DFT results

Task: estimate the r²SCAN+rVV10 result for a Ti-for-Cr substitution in C11b AlCr2 (1 of 18 replaced).
Answer: electronic density of states near the Fermi level (within about 0.4 eV) 0.715 states/eV per atom

Task: estimate the rev-vdW-DF2 result for intermetallic Au5Ag6Cu in Immm, #71.
Answer: electronic density of states near the Fermi level (within about 0.4 eV) 0.268 states/eV per atom

Task: estimate the GGA-PBEsol result for a Pb-for-Nb substitution (5-fold site) in Ba2Nb5O9 (barium niobium oxide) in P4/mmm, #123 (1 of 10 replaced).
Answer: electronic density of states near the Fermi level (within about 0.4 eV) 0.217 states/eV per atom

Task: estimate the r²SCAN+rVV10 result for intermetallic Ag2Sn in P-62m, #189.
Answer: electronic density of states near the Fermi level (within about 0.4 eV) 0.291 states/eV per atom

Task: estimate the r2SCAN meta-GGA result for a neutral interstitial O atom in AsP2Sb3Sc6 in C2/m, #12 (supercell of 36 atoms).
Answer: electronic density of states near the Fermi level (within about 0.4 eV) 0.229 states/eV per atom

Q: What does HSE06 hybrid DFT give for intermetallic Y3ZnAl2 in P4/mmm, #123?
A: The electronic density of states near the Fermi level (within about 0.4 eV) is 0.398 states/eV per atom.

Task: estimate the GGA-PBEsol result for Sb substituting for Fe in fcc Fe in Fm-3m (1 in 27) (remark: doubtful).
Answer: electronic density of states near the Fermi level (within about 0.4 eV) 1.348 states/eV per atom, spin polarization near the Fermi level 0.55 %, net μ_spin per cell 9.204 Bohr magnetons and largest atomic spin magnetic moment 1.424 Bohr magnetons

Task: estimate the HSE03 result for a neutral vacancy on the W sublattice (site 2 of 3) in intermetallic W3Mo in C2/m, #12 (supercell of 32 atoms).
Answer: electronic density of states near the Fermi level (within about 0.4 eV) 0.418 states/eV per atom

Task: estimate the DFT-LDA result for intermetallic TiAl2 in Pmmn, #59.
Answer: electronic density of states near the Fermi level (within about 0.4 eV) 0.746 states/eV per atom

Task: estimate the GGA-PBEsol result for a Ru-for-Pt substitution in A15 Nb3Pt (doped with 12.5% ruthenium).
Answer: electronic density of states near the Fermi level (within about 0.4 eV) 1.020 states/eV per atom

Task: estimate the optB88-vdW result for Ir substituting for Si in FeSi in Pm-3m (1 in 16).
Answer: electronic density of states near the Fermi level (within about 0.4 eV) 0.590 states/eV per atom

Task: estimate the GGA-PBEsol result for BaNb6ZnO9 in Cm (close pair).
Answer: electronic density of states near the Fermi level (within about 0.4 eV) 0.257 states/eV per atom

Q: What does rVV10 give for a neutral vacancy on the Hf sublattice (site 2 of 4) in Hf4SSe3Te4 in Pm, #6 (supercell of 24 atoms) (remark: doubtful: the cell, or its vacuum, may be too small for this result)?
A: The electronic density of states near the Fermi level (within about 0.4 eV) is 0.356 states/eV per atom.

Task: estimate the HSEsol result for Pd3Au8 in C2/m.
Answer: electronic density of states near the Fermi level (within about 0.4 eV) 0.234 states/eV per atom

Q: What does r2SCAN meta-GGA give for Hf2TiNbSi8 in Pm?
A: The electronic density of states near the Fermi level (within about 0.4 eV) is 0.336 states/eV per atom.

Q: What does BLYP give for La3RhO7 in Cmcm?
A: The electronic density of states near the Fermi level (within about 0.4 eV) is 0.422 states/eV per atom, the spin polarization near the Fermi level is -44.90 % and the largest atomic spin magnetic moment is 0.870 Bohr magnetons.

Task: estimate the rVV10 result for a Cr-for-Nb substitution (site 1 of 2) in NbS3-I (1 of 8 replaced).
Answer: electronic density of states near the Fermi level (within about 0.4 eV) 0.168 states/eV per atom, spin polarization near the Fermi level 5.35 %, net μ_spin per cell 2.999 Bohr magnetons and largest atomic spin magnetic moment 2.607 Bohr magnetons

Q: What does GGA-PBEsol give for an I-for-Te substitution in a sheet of GeTe3Ti (1 of 24 replaced)?
A: The electronic density of states near the Fermi level (within about 0.4 eV) is 0.616 states/eV per atom.

Q: What does HSE06 hybrid DFT give for a Ge-for-Sb substitution (3-fold site) in BaSb3 (barium antimonide) in C2/m, #12 (1 of 24 replaced)?
A: The electronic density of states near the Fermi level (within about 0.4 eV) is 0.114 states/eV per atom.

Task: estimate the AM05 result for intermetallic Y3Pd3Zn2Cd in Amm2, #38.
Answer: electronic density of states near the Fermi level (within about 0.4 eV) 0.670 states/eV per atom

Q: What does OFR2 give for intermetallic MgZnSn in Cmc2_1, #36 (remark: doubtful)?
A: The electronic density of states near the Fermi level (within about 0.4 eV) is 0.242 states/eV per atom.

Task: estimate the rVV10 result for a neutral vacancy on the S sublattice (site 6 of 8) in NbWV2S8 (niobium tungsten vanadium sulfide) in P3m1, #156 (supercell of 36 atoms).
Answer: electronic density of states near the Fermi level (within about 0.4 eV) 0.470 states/eV per atom, spin polarization near the Fermi level -6.24 %, net μ_spin per cell 4.434 Bohr magnetons and largest atomic spin magnetic moment 0.824 Bohr magnetons

Q: What does MS-B86bl give for a neutral Sc vacancy (site 1 of 2) in Sc4GaC2Bi in P-6m2 (32-atom cell)?
A: The electronic density of states near the Fermi level (within about 0.4 eV) is 0.460 states/eV per atom.

Task: estimate the r2SCAN meta-GGA result for a neutral O interstitial in Co5NiSe8 in I-4m2 (28-atom cell).
Answer: electronic density of states near the Fermi level (within about 0.4 eV) 0.551 states/eV per atom

Q: What does r²SCAN+SOC give for intermetallic MoIr2 in Pnma, #62?
A: The electronic density of states near the Fermi level (within about 0.4 eV) is 0.522 states/eV per atom.

Task: estimate the r2SCAN meta-GGA result for Se substituting for N (site 1 of 3) in TaW4N5 in P-6m2 (1 in 20) (remark: doubtful: the cells may differ in a second way, such as a distortion that only some of them made, so their differences needn't come from the stated change).
Answer: electronic density of states near the Fermi level (within about 0.4 eV) 0.391 states/eV per atom

Task: estimate the HSE06 hybrid DFT result for V12Al3Ge (vanadium aluminum germanide) in Pmmm, #47.
Answer: electronic density of states near the Fermi level (within about 0.4 eV) 0.772 states/eV per atom

Q: What does r2SCAN meta-GGA give for neutral Au on the Ca site in intermetallic CaMg2Au2 in P4/mmm, #123 (supercell of 30 atoms) (remark: doubtful: the cell's symmetry or starting geometry may have kept it from a lower structure)?
A: The electronic density of states near the Fermi level (within about 0.4 eV) is 0.402 states/eV per atom.

Task: estimate the r2SCAN meta-GGA result for FeCoSi (iron cobalt silicide) in Pnma, #62.
Answer: electronic density of states near the Fermi level (within about 0.4 eV) 0.706 states/eV per atom, spin polarization near the Fermi level -50.09 % and largest atomic spin magnetic moment 2.302 Bohr magnetons

Task: estimate the TASK result for a neutral Mg interstitial in Sr2MgAg3Bi4 in P-4m2 (30-atom cell).
Answer: electronic density of states near the Fermi level (within about 0.4 eV) 0.237 states/eV per atom

Task: estimate the HSE06 hybrid DFT result for Ba2Ag4SnGe3 (barium silver tin germanide) in P-4m2, #115.
Answer: electronic density of states near the Fermi level (within about 0.4 eV) 0.433 states/eV per atom

Task: estimate the r²SCAN+rVV10+SOC result for a neutral Ru vacancy in Zr2RuGe2 in P4/mbm (30-atom cell).
Answer: electronic density of states near the Fermi level (within about 0.4 eV) 0.380 states/eV per atom